Calculated properties

amorphous InGaZnO$_{4}$ quenched at 3 K/ps, O atom (bonded to 2 In and 1 Ga at 1.84 to 2.16 Å), quenched sample no. 2, free of defects / HSE06 on r2SCAN geometries (remark: such values missed their lab check; a learned potential made the glass) / ¹⁷O NMR quadrupolar coupling parameter C_Q: 5.08 MHz